DFT results

gas-phase protolysis Si(CH3)3(N(CH3)2) + CH3OH → Si(CH3)2(N(CH3)2)(OCH3) + CH4 by PBE0-D3(BJ)//ωB97X-D3(BJ) -> molar reaction enthalpy Δ_rH at T = 298 K -113.6 kJ/mol
gas-phase reaction Co(iPr-dad)2 → Co(iPr-dad) + iPr-dad, iPr-dad: 1,4-diisopropyl-1,4-diazabutadiene by ωB97M(2)//PBE0-D3(BJ) (remark: not checked against measurements; a ground state's spin is unsure) -> enthalpy change for the reaction at 298 K 297.1 kJ/mol
gas-phase reaction Zr(NMe2)3(NiPr2) → ZrH(NMe2)3 + iPrN=CMe2 by ωB97M(2)//PBE0-D3(BJ) (remark: not checked against measurements) -> ΔH(298 K) of reaction 171.2 kJ/mol
gas-phase reaction AlF → Al + F by r²SCAN+rVV10//PBE0-D3(BJ) (remark: not checked against measurements) -> enthalpy change for the reaction at 298 K 668.0 kJ/mol
metathesis reaction Ga(CH3)3(g) + SiH3N(CH3)2(g) → Ga(N(CH3)2)(CH3)2(g) + SiH3CH3(g) by PW6B95-D3(BJ)//ωB97X-D3(BJ) (remark: not checked against measurements) -> molar reaction enthalpy Δ_rH at T = 298 K -18.3 kJ/mol
gas-phase reaction Si(CH3)3(N(C(CH3)(NCH(CH3)2))(CH(CH3)2)) → Si(CH3)3(N(C(CH3)(N))(CH(CH3)2)) + CH3CHCH3 by r²SCAN+rVV10//PBE0-D3(BJ) (remark: not checked against measurements) -> enthalpy change for the reaction at 298 K 280.1 kJ/mol
the gas-phase ligand exchange SnCl2 + AlH3 → SnHCl + AlH2Cl by ωB97M-V//ωB97X-D3(BJ) (remark: not checked against measurements) -> molar reaction enthalpy Δ_rH at T = 298 K -16.5 kJ/mol, Gibbs free energy change for the reaction at 100 °C and 1 bar -22.0 kJ/mol, Gibbs free energy change for the reaction at 200 °C and 1 bar -23.6 kJ/mol, Gibbs free energy change for the reaction at 300 °C and 1 bar -25.2 kJ/mol, Gibbs free energy change for the reaction at 400 °C and 1 bar -26.8 kJ/mol
gas-phase reaction CHCF → CCF + H by PBE0-D3(BJ) -> enthalpy change for the reaction at 298 K 546.7 kJ/mol, Δ_rS(298 K, 1 bar) 128 J/(mol K)
VOCl3 + SiH4 → VO(SiH3)Cl2 + HCl (silylation, gas phase) by ωB97M-V//ωB97X-D3(BJ) (remark: not checked against measurements; a species has a lower, rearranged form) -> molar reaction enthalpy Δ_rH at T = 298 K 85.7 kJ/mol, Gibbs free energy change for the reaction at 100 °C and 1 bar 77.8 kJ/mol, Gibbs free energy change for the reaction at 200 °C and 1 bar 76.0 kJ/mol, Gibbs free energy change for the reaction at 300 °C and 1 bar 74.0 kJ/mol, Gibbs free energy change for the reaction at 400 °C and 1 bar 71.9 kJ/mol
gas-phase ligand exchange Ni(CH2CHCH2)Cp + SiH2Cl2 → NiCpCl + SiH2ClCH2CHCH2 by ωB97M-V//ωB97X-D3(BJ) (remark: not checked against measurements) -> molar reaction enthalpy Δ_rH at T = 298 K 10.2 kJ/mol, Gibbs free energy change for the reaction at 100 °C and 1 bar -2.0 kJ/mol, Gibbs free energy change for the reaction at 200 °C and 1 bar -4.3 kJ/mol, Gibbs free energy change for the reaction at 300 °C and 1 bar -6.4 kJ/mol, Gibbs free energy change for the reaction at 400 °C and 1 bar -8.3 kJ/mol
gas-phase reaction Al(CH3CH(CH3)O)(N(CH3)2)2 → AlH(CH3CH(CH3)O)(N(CH3)2) + CH3NCH2 by RPBE//PBE0-D3(BJ) (remark: not checked against measurements) -> enthalpy change for the reaction at 298 K 112.1 kJ/mol
gas-phase reaction SiCl3(CH2CH2CH3) + Si(NH2)4 → SiCl2(NH2)(CH2CH2CH3) + SiCl(NH2)3, second reactant: a molecular model of an amino group; surface modeled: silicon nitride by r²SCAN-D4//ωB97X-D3(BJ) (remark: not checked against measurements) -> molar reaction enthalpy Δ_rH at T = 298 K -14.4 kJ/mol